Computed values

Task: estimate the result of a mean-field microkinetic model on RPBE//rev-vdW-DF2 (worse than guessing on published processes) for thermal ALD of ScSi on Sc/Si-terminated ScSi(010) (axes c < a < b) from Sc(acac)3, then SiH3CH3 (doses: 10 Pa for 2 s then 100 Pa for 10 s, with 5 s purges, acac: acetylacetonate) (remark: this model missed its lab check; the model has no silicide that is richer in Si; the precursor already loosens a ligand as it lands; the model has no sink for the precursor's carbon, so any that stays limits growth; no growth of ScSi, with solid SiC favoured; that may be false, as this functional puts deposition too far uphill).
Answer: net Sc deposition per ALD cycle at 400 °C 0.00 atoms/nm²

Q: What does harmonic transition-state theory on RPBE//rev-vdW-DF2 give for the reaction Ru(C6H6)(chd)* → Ru(C6H6)* + chd* on Al-terminated RuAl(100) precovered with 1.9 CH3CH(CH2)CH3 per nm² (1.61 nm² cell, chd: 1,3-cyclohexadiene) (remark: no saddle, and the path may rise further; may be too fast, as any rise to the separated fragments isn't counted; the reactant is unbound in this method, so this means little)?
A: The decadic logarithm of the forward rate coefficient in s⁻¹ at 200 °C is -25.2, the decadic logarithm of the forward rate coefficient in s⁻¹ at 300 °C is -18.6 and the decadic logarithm of the forward rate coefficient in s⁻¹ at 400 °C is -13.9.

Task: estimate the r2SCAN+rVV10 result for the etch step *RuO + *Cl → RuOCl(g) (the Ru is an adatom, and takes Cl from the terrace) on Ru(10-10) with 1.1 Cl per nm² on its terrace (0.92 nm² cell) (remark: not checked against measurements; r2SCAN+rVV10's magnetism here may be an artefact; the open-shell product is less sure).
Answer: reaction energy to the separated products 6.49 eV, desorption energy of the gaseous reaction product 6.54 eV and product desorption energy from the most stable adsorption geometry found 6.92 eV

Task: estimate the PBEsol ΔSCF on r2SCAN geometries result for N on O's site next to Nb on Hf's site in monoclinic HfO2 (space group P21/c) (charge 0, on the O site with 4 Hf at 2.14 to 2.25 Å, atom: Hf with 6 O at 2.04 to 2.25 Å and 1 N at 2.19 Å, 2.2 Å from the defect) (remark: such values missed their lab check, which had only other elements; the frozen core may make Hf's shifts 10 to 20% too large).
Answer: Hf 4f XPS chemical shift relative to the defect-free host -0.27 eV

Task: estimate the binary-encounter-Bethe (BEB) theory on Hartree-Fock orbitals with an ωB97M-V threshold result for gaseous Se(OH)(OMe) (name: hydroxo(methoxo)selenium) (remark: this method missed its lab check).
Answer: total electron-impact ionization cross section at the peak 9.63 Å²

Task: estimate the ωB97M-V//r2SCAN+rVV10 result for the reaction O-H* + CoCp(CO)2 → O-Co(CO)2* + CpH (first ligand exchange) on hydroxylated α-cristobalite SiO$_2$(101) with 4.9 single silanols per nm² (1.63 nm² supercell) (remark: r2SCAN+rVV10 missed its lab check on barriers; a spin crossing wasn't calculated).
Answer: activation energy with respect to the adsorbed reactant 1.84 eV, transition-state energy relative to the separated reactants 1.09 eV, activation energy of the reverse reaction starting from the adsorbed products 0.61 eV and maximum uphill energy along the full pathway through desorption, from any state to any later one 1.84 eV

Task: estimate the r2SCAN+rVV10 result for the band of the bend of OH bonded to two Zr (the highest in wavenumber of 4 such; one mode per cell) at the reacting site after the step O-H* + HfCl4 → O-HfCl3* + HCl on hydroxyl-covered monoclinic ZrO$_2$(001) with 7.5 bridged OH groups per nm² (1.1 nm² surface cell) (remark: such values missed their lab check in r2SCAN+rVV10; the product may have lower forms).
Answer: wave number (harmonic) 1127 cm^-1 and harmonic wavenumber after deuteration (H → D) 816 cm^-1

Task: estimate the r2SCAN+rVV10 result for a C atom (bonded to 2 F and C) of intact adsorbed hexafluorobutadiene on MgO(100) (clean surface) (coverage 0.71 × 10¹⁴ cm⁻²) (remark: at best metastable, as a reacted form is lower).
Answer: minimum C–F bond length 1.31 Å, maximum C–F bond length 1.32 Å, d(C–C) 1.34 Å and height above the topmost non-hydrogen atom of the adsorbate-free surface 4.1 Å

Task: estimate the TASK result for a V_O–2H complex near the HfO$_2$/Ge(001) interface (located 0.4 Å into the amorphous HfO$_2$ film from interface 1, the upper (001) germanium surface) (remark: one site in one model; one charge is only metastable; includes a wider rearrangement of the stack; its rebonding leaves an atom further out short of a bond; the same calculation in HSE06 missed its lab check).
Answer: (0/-1) charge transition level above the Ge VBM 1.94 eV, (0/-2) charge transition level above the Ge VBM 1.42 eV and (-1/-2) charge transition level above the Ge VBM 0.90 eV

Task: estimate the r2SCAN-D4/SMD//B3LYP-D4 result for H$_3$PO$_4$-assisted hydrolysis of the Si–N bond in the silicon nitride cluster model Si(NH$_2$)$_2$F-NHSiH$_3$ in aqueous solution (associative pathway, 3 additional explicit waters, etchant concentration 1 mol/L) (remark: this method missed its lab check; probably overstates the barrier, as another protonated group would leave first; another of the molecules may react from a side branch more easily; ωB97M-V's Si-N barriers are far below those from measured etch rates).
Answer: Gibbs free energy barrier at 25 °C (largest rise from the reactants or any preceding minimum) 63.7 kJ/mol and log10 of the reaction rate per bond in 1/s from the Eyring equation at 25 °C with 1 M etchant 1.6

Q: What does rev-vdW-DF2 give for CH$_3$C(CH$_3$)N on Al-terminated Ni$_2$Al$_3$(10-11) (remark: this method missed its lab check)?
A: The formation energy (gas-phase references: CH$_4$, NH$_3$, H$_2$) is 1.15 eV.

Task: estimate the RPBE-D3(0) on r2SCAN+rVV10 geometries result for one H2O molecule on free-standing monolayer h-BN with a four-atom hole (one N and its three neighbours) whose 6 rim atoms each carry one H (remark: r2SCAN+rVV10 missed its lab check on the few such cases measured).
Answer: adsorption energy at the physisorption minimum (negative for binding) -0.330 eV

Task: estimate the r2SCAN on HSE06 geometries result for a $\mathrm{V_{Si}}$-$\mathrm{N_{C}}$ pair in 3C-SiC (3C polytype, charge -1, spin 1, about C3v symmetry, nucleus: C with 4 Si at 1.87 to 1.91 Å, 2.97 Å from the atom with the most spin, mean of 3 alike).
Answer: net unpaired spin inside the atomic Voronoi polyhedron 0.025 electrons

Task: estimate the PBEsol on r2SCAN geometries result for $\mathrm{Li_{Au}}$ in Al$_2$Au (space group Fm-3m) (chemical-potential range limited by precipitation of the pure elements or by vacancies forming spontaneously, without other compounds as competing phases) (remark: not checked against measurements).
Answer: solution energy of Li under Au-rich conditions, relative to bulk Li 2.37 eV and solution energy of Li under Al-rich conditions, relative to bulk Li 1.01 eV

Q: What does r2SCAN+rVV10//rev-vdW-DF2 give for the dissociation of adsorbed OOH into adsorbed O$_2$ and H on Pt(111) (remark: the same calculation in rev-vdW-DF2 missed its lab check)?
A: The activation energy from the adsorbed reactant is 0.57 eV.

Task: estimate the GGA-PBEsol result for the band of the C-H stretch of CH3 bonded to N (the 3rd highest in wavenumber of 3 such; one mode per cell) at the reacting site after the step Hf(NMe2)4 → Hf(NMe2)3* + NMe2* on clean p(2×2)-reconstructed Ge(100) surface with asymmetric dimers (1.3 nm² surface cell) (remark: not checked against measurements; another conformer than in r2SCAN+rVV10; the product may have lower forms; rough, from few k-points).
Answer: IR band intensity per simulation cell (sum over both field directions parallel to the surface) 29 km/mol

Task: estimate the r2SCAN molecular dynamics result for the recoil ejection of GeH2SiF3 from the surface of dimerized Si$_{0.5}$Ge$_{0.5}$(100) (2×1) precovered with one H per dimer atom and loaded with an additional 4.9 HF per nm² (1.22 nm² cell, 0 K, one simulation of a 4.507 eV kick along the outward normal to the whole GeH$_2$SiF$_3$ unit, which is anchored by 1 Ge-Si bond and whose Ge sits 1.66 Å below the top atom) (remark: may be off, as the trajectory didn't conserve energy well).
Answer: magnetisation integrated within the GeH$_2$SiF$_3$ group's atomic spheres at t = 22.3 fs 0.00 μB, magnetisation integrated within the GeH$_2$SiF$_3$ group's atomic spheres at t = 47.8 fs 0.00 μB, magnetisation integrated within the GeH$_2$SiF$_3$ group's atomic spheres at t = 76.3 fs 0.00 μB, magnetisation integrated within the GeH$_2$SiF$_3$ group's atomic spheres at t = 110.8 fs 0.00 μB, magnetisation integrated within the GeH$_2$SiF$_3$ group's atomic spheres at t = 161.8 fs 0.00 μB and magnetisation integrated within the GeH$_2$SiF$_3$ group's atomic spheres at t = 404.8 fs 0.42 μB

Task: estimate the r2SCAN ΔSCF on r2SCAN+rVV10 geometries result for a surface N atom (bonded to 3 Ga, and to C of the adsorbate; level with the adsorbate-free surface's top heavy atom) beside intact adsorbed acetylacetone (enol) on GaN(10-10) (clean surface) (coverage 1.01 × 10¹⁴ cm⁻²) (remark: its lab check passed, but had no case like this; at best metastable, as a reacted form is lower).
Answer: binding energy E$_b$ of the nitrogen 1s level with respect to the vacuum level of the surface without adsorbates (calibrated to one measured line) 402.21 eV, ΔE$_B$(N 1s) relative to the substrate line 0.42 eV, initial-state contribution to the N 1s core-level shift relative to the substrate peak 0.11 eV and N 1s core-level shift from the substrate line (final-state part only) 0.31 eV

Task: estimate the r²SCAN result for cleavage fracture on a (110) plane decorated with Al_Ni substitutional defects in AlNi (space group Pm-3m) (2.16 Al per nm² or 1 per 4 primitive cells of the plane, neutral cell, cut between atomic planes 2.02 Å apart, with Ni and Al outermost on both sides, with Al on the relaxed surface after cleaving).
Answer: Al Bader charge 0.44 e, nearest Al–Ni separation 2.612 Å and height h_Al above the highest host surface atom 0.25 Å

Q: What does HSE06 on r2SCAN geometries give for a Ga atom (neighbours O at 1.82, 1.90, 1.91 and 2.31 Å; H at 1.64 Å; nearest metal In at 3.02 Å; 1.64 Å from the defect) at an O vacancy holding two H (charge 0; as two H on metals; the missing O was bonded to 1 In, 1 Ga and 1 Zn; nearest metals Ga at 1.7 Å, Zn at 2.0 Å, In at 2.6 Å, Zn at 3.0 Å and In at 3.6 Å) in amorphous InGaZnO$_4$ with a low mass density of 5.24 g cm⁻³ (remark: such values missed their lab check; a learned potential made the glass; includes a lasting rearrangement of the glass)?
A: The ⁷¹Ga C_Q is -12.5 MHz and the quadrupole asymmetry parameter η is 0.59.

Task: estimate the HSE result for Fe on Al's site in zinc-blende AlAs (space group F-43m) (in its lowest form at each charge) (remark: a doubtful electronic state; not checked against measurements).
Answer: hydrostatic strain-induced shift in formation energy for charge state q = -1 at ΔV/V = -1.5%, with E$_F$ at the valence band maximum 16 meV, hydrostatic strain-induced shift in formation energy for charge state q = -1 at ΔV/V = +1.5%, with E$_F$ at the valence band maximum -19 meV, strain-induced shift in formation energy under -2% in-plane biaxial strain on (001), q = -1, E$_F$ = E$_{VBM}$ -78 meV, strain-induced shift in formation energy under +2% in-plane biaxial strain on (001), q = -1, E$_F$ = E$_{VBM}$ -171 meV, change in defect formation energy at -1% strain under uniaxial stress along [110], charge state -1, Fermi level at the VBM -55 meV and change in defect formation energy at +1% strain under uniaxial stress along [110], charge state -1, Fermi level at the VBM -41 meV

Task: estimate the r2SCAN ΔSCF on r2SCAN+rVV10 geometries result for an O atom (in C5H7CuO2; bonded to C and Cu; one of 2 alike) of the adsorbed product of the step Si-H* + Cu(acac)2 → Si-Cu(acac)* + Hacac on Si(100)-(2×1), with one H on each dimer atom (coverage 0.85 per nm²) (remark: not checked against measurements; the product may have lower forms).
Answer: O 1s binding energy shift relative to O bonded to 2 H in gas-phase H$_2$O -4.13 eV, O 1s BE shift, initial-state part (reference: O bonded to 2 H in gas-phase H$_2$O) 0.15 eV and O 1s BE shift due to final-state effects, referenced to O with 2 bonded H neighbors in H$_2$O vapor -4.28 eV

Q: What does r²SCAN give for an In atom (bonded to 5 O; 3.51 Å from the defect) at an O vacancy with one H 2.7 Å away (charge -1; as H on metal; the missing O was bonded to 3 In; the metals nearest to the vacant site are Ga at 1.6 Å, In at 2.1 Å, In at 2.1 Å, In at 2.2 Å and In at 3.9 Å) in amorphous mixed oxide of indium, gallium and zinc in the atomic proportions 10:1:1 (remark: not checked against measurements; a learned potential made the glass; it may ionize in a larger cell; metals trap two of the electrons, and in HSE06 such forms are almost never as stable as charge +1; without the cell's charged background, about 0.2 eV higher per unit of positive charge; with the core hole its sign may differ)?
A: The In 1s binding energy shift in the initial-state approximation, relative to the In mean in the pristine film is 0.32 eV and the initial-state ΔBE(In 1s) vs. the same atom without the defect is 0.01 eV.

Task: estimate the G0W0 from r2SCAN + r2SCAN+rVV10 relaxation energies result for $\mathrm{Re_{Ge}}$ in Ge$_4$SeS$_3$ (space group P-1) (ordered alloy, Wyckoff 2i, site coordination 2 S + 1 Se, d$_{avg}$ = 2.48 Å) (remark: spin-orbit coupling matters here, and is left out; less sure for a partly filled d or f shell; not converged with the cell's size; not checked against measurements).
Answer: (1-/0) acceptor level above the valence band 0.69 eV

Task: estimate the RPBE//rev-vdW-DF2 result for the reaction Si3H8* → SiH3SiH2* + SiH3* on Ru/Si-terminated CsCl-type RuSi(110) precovered with 3.1 PF3 per nm² (0.97 nm² cell) (remark: not checked against measurements; an adsorbate has partly split; it may split as it lands).
Answer: ΔE$_r$ (each adsorbed species calculated separately) -1.06 eV

Q: What does LAK on r2SCAN geometries give for an O atom (bonded to 1 Ga and 3 Zn; 3.50 Å from the defect) at interstitial H (charge -1; as a hydroxyl; nearest metals Zn at 2.2 Å, In at 2.4 Å, In at 2.6 Å, Zn at 2.7 Å and Zn at 2.8 Å) in amorphous mixed oxide of indium, gallium and zinc in the atomic proportions 2:1:3 (remark: such values missed their lab check; a learned potential made the glass; it may ionize in a larger cell; metals trap two of the electrons, and in HSE06 such forms are almost never as stable as charge +1)?
A: The ¹⁷O quadrupolar coupling constant C_Q is 2.07 MHz.

Task: estimate the DFT-LDA result for t-HfO$_2$:Sc (P42/nmc) with 6.25% Sc on the cation sublattice and 1.56% charge-compensating V_O on the O sublattice (Hf$_{30}$Sc$_2$O$_{63}$ SQS supercell, one configuration, matched to the polar phase's (111) plane at +1% biaxial strain, own lowest-energy orientation) (remark: the same calculation in r2SCAN+rVV10 missed its lab check; the tetragonal cell is distorted, and is tetragonal only on average).
Answer: energy difference from the polar Pca2_1 film, E − E$_{film}$(Pca2_1) 34.6 meV per formula unit

Task: estimate the optB88-vdW//rev-vdW-DF2 result for TiI4 adsorbed on the Al-terminated Al3Ti(110) surface precovered with 17.1 Al atoms/nm² (1.4 nm² surface supercell) (remark: the same calculation in rev-vdW-DF2 missed its lab check on clean surfaces; an adsorbed state may be short-lived; it may split as it lands).
Answer: adsorbate binding energy (negative = attractive) -1.75 eV and adsorption energy penalty vs. the clean surface (positive = weaker binding) 0.67 eV

Q: What does r²SCAN give for V_O + F near the interface of a-HfO$_2$ on a-InGa$_3$Zn$_2$O$_8$ (a-HfO$_2$ side of interface 1, d = 5.8 Å) (remark: one site in one model; a lower structure may be missing; not checked against measurements)?
A: The fluorine binding energy with respect to interstitial F 4.0 Å into amorphous HfO$_2$ (positive = bound), Fermi level at the valence-band maximum of amorphous InGa$_3$Zn$_2$O$_8$ is 1.33 eV.

Q: What does HSE give for Hf on Al's site next to Hf on Al's site in wurtzite AlN (space group P63mc) (charge -1, spin 1/2, about Cs symmetry, nucleus: Al with 4 N at 1.86 to 1.90 Å, 3.3 Å from the atom with the most spin, mean of 2 alike)?
A: The ²⁷Al C$_Q$ is 2.26 MHz, the η is 0.88, the net unpaired spin inside the atomic Voronoi polyhedron is 0.007 electrons, the s-projected spin magnetization within the atom's PAW sphere is 0.002 electrons, the p-orbital spin population in the atom's PAW sphere is 0.003 electrons and the d contribution to the site's PAW-sphere spin magnetisation is 0.001 electrons.

Q: What does RPBE//r2SCAN+rVV10 give for the removal of one surface atom as GaCl3(g) on clean GaAs(110) surface after uptake of 8.9 Cl atoms/nm² (1.35 nm² supercell) (remark: not checked against measurements; a rebuilt layer, which a real surface needn't reach; an upper bound)?
A: The E$_{rem}$, lowest value among the sites found, any ligands sourced from the surface is -0.06 eV.

Q: What does HSE06 (relaxed in HSE06) give for H_i in a-In-Mg-O (In:Mg = 5:1) (145-atom cell, configuration 4, Fermi energy at the conduction band edge, ½H$_2$ reference) (remark: a learned potential made the glass; not checked against measurements)?
A: The ΔE$_f$ of the most stable configuration among the sites, q = +1 is -1.12 eV and the most-stable-site formation energy (charge -1, only hydridic H counted at -1) is 1.14 eV.